compound	space group	system	theory	remark	result
BaRa₂Ga₃Si₃H₃	R3, No. 146	at the lattice parameters of BaRa₂Al₃Si₃H₃	PBEsol	-	shear modulus (Hill average) 37.42 GPa; Young's modulus (Hill average) 88.45 GPa; elastic constant C11 113.2 GPa; elastic constant C12 18.67 GPa; elastic constant C13 25.16 GPa
ZrNi5Ag2	I4/mmm	-	EAM (force field)	-	shear modulus (Hill average) 37.55 GPa; Young's modulus (Hill average) 101.3 GPa; elastic constant C11 134.9 GPa; elastic constant C12 100.1 GPa; elastic constant C13 98.03 GPa; elastic constant C33 146.8 GPa
InAl₂Ga₂N₃As₂	Cm, No. 8	-	SevenNet-l3i5 (machine-learned potential)	-	shear modulus (Hill average) 38.03 GPa; Young's modulus (Hill average) 99.73 GPa; Poisson's ratio (Hill average) 0.311; Vickers hardness (empirical estimate) 5.742 GPa; longitudinal speed of sound in a polycrystal 5.217 km/s; transverse speed of sound in a polycrystal 2.731 km/s
SmCuGe	P4/nmm, No. 129	-	PET-OMat-S (machine-learned potential)	not the ground state	shear modulus (Hill average) 47.95 GPa; Young's modulus (Hill average) 120.8 GPa; elastic constant C11 146.8 GPa; elastic constant C12 40.86 GPa; elastic constant C13 59.57 GPa; elastic constant C33 139.6 GPa
Sr₄Ni₃Sb	Pmm2, No. 25	-	MACE-MPA-0 (machine-learned potential)	-	shear modulus (Hill average) 17.42 GPa; Young's modulus (Hill average) 43.92 GPa; Poisson's ratio (Hill average) 0.260; longitudinal speed of sound in a polycrystal 3.371 km/s; transverse speed of sound in a polycrystal 1.919 km/s; elastic Debye temperature 208.1 K
Zn₂Ga₂S₂Se₃	P-3m1, No. 164	-	PET-MAD-S 1.6+D3(BJ) (machine-learned potential)	-	shear modulus (Hill average) 22.24 GPa; Young's modulus (Hill average) 57.20 GPa; elastic constant C11 109.5 GPa; elastic constant C12 43.70 GPa; elastic constant C13 16.55 GPa; elastic constant C33 58.58 GPa
ScMnSi	P4/nmm	-	PBEsol	-	shear modulus (Hill average) 61.00 GPa; Young's modulus (Hill average) 156.6 GPa; elastic constant C11 160.4 GPa; elastic constant C12 116.4 GPa; elastic constant C13 79.55 GPa; elastic constant C33 211.9 GPa
BeZnTe2	Pm	Pm order with 58% unlike pairs	MACE-MPA-0 (machine-learned potential)	-	shear modulus (Hill average) 26.91 GPa; Young's modulus (Hill average) 69.23 GPa; highest zone-centre vibration of the computed cell 475.9 cm⁻¹; energy relative to the Pna21 order 11.24 meV/atom; Poisson's ratio (Hill average) 0.286; longitudinal speed of sound in a polycrystal 4.162 km/s
In₄Al₂NAs₅	P3m1, No. 156	-	PET-OMat-S+D3(BJ) (machine-learned potential)	-	shear modulus (Hill average) 27.39 GPa; Young's modulus (Hill average) 71.90 GPa; elastic constant C11 98.74 GPa; elastic constant C12 45.23 GPa; elastic constant C13 39.19 GPa; elastic constant C33 132.7 GPa
MgHf₂Ni₄Al	P-3m1, No. 164	-	MACE-MPA-0 (machine-learned potential)	-	shear modulus (Hill average) 65.29 GPa; Young's modulus (Hill average) 170.4 GPa; elastic constant C11 223.9 GPa; elastic constant C12 94.28 GPa; elastic constant C13 100.9 GPa; elastic constant C33 279.3 GPa
Ga5AlP2Sb4	C2	-	PET-MAD-S 1.6 (machine-learned potential)	-	shear modulus (Hill average) 35.55 GPa; Young's modulus (Hill average) 88.37 GPa; Poisson's ratio (Hill average) 0.243; Vickers hardness (empirical estimate) 5.368 GPa; longitudinal speed of sound in a polycrystal 4.587 km/s; transverse speed of sound in a polycrystal 2.673 km/s
Ba₂CaRuSe₆	I4/m, No. 87	-	MACE-MPA-0 (machine-learned potential)	-	shear modulus (Hill average) 19.33 GPa; Young's modulus (Hill average) 51.16 GPa; elastic constant C11 79.36 GPa; elastic constant C12 49.23 GPa; elastic constant C13 22.96 GPa; elastic constant C33 86.60 GPa